- ordered Hg0.25Cd0.75Te [Cm]: HLE16 hole mass (harmonic mean over directions) 0.242 m_e
- Mo2WSn2S10 [Cm]: r2SCAN+D3(BJ) hole mass (harmonic mean over directions) 0.372 m_e
- VCsN2 [Fd-3m]: HSE06 hybrid DFT (remark: doubtful) hole mass (harmonic mean over directions) 0.287 m_e
- AsSeCl [C2/m], sheet, number of layers: 2: r2SCAN+D3(BJ) hole mass (harmonic mean over directions) 0.719 m_e
- ordered Cs0.5K0.5MgSb0.5As0.5 [Imm2]: DFT (PBEsol) hole mass (harmonic mean over directions) 0.530 m_e, shear modulus (Hill average) 12.77 GPa, Young's modulus (Hill average) 31.47 GPa, highest zone-centre vibration of the computed cell 290.8 cm⁻¹, energy of mixing from CsKMg2Sb2 and CsKMg2As2 in the P4mm structure 8.707 meV/atom, Poisson's ratio (Hill average) 0.232
- Y2Sb4O8BrCl [I4/mmm]: DFT-LDA hole mass (harmonic mean over directions) 0.625 m_e
- PtI2Br [C2/c]: r2SCAN meta-GGA (remark: doubtful) hole mass (harmonic mean over directions) 1.834 m_e
- strontium iodide (SrI2) [R-3m]: r2SCAN+D4 hole mass (harmonic mean over directions) 0.844 m_e